1. substrate-free MoS₂ monolayer with sulfur vacancies on 1/16 of its top-face S sites and adsorbed CO₂, coverage 0.72 per nm², intact: r2SCAN+rVV10 shortest nonbonded distance from adsorbate C to surface S 3.45 Å, largest change in C-O bond length on adsorption 0.002 Å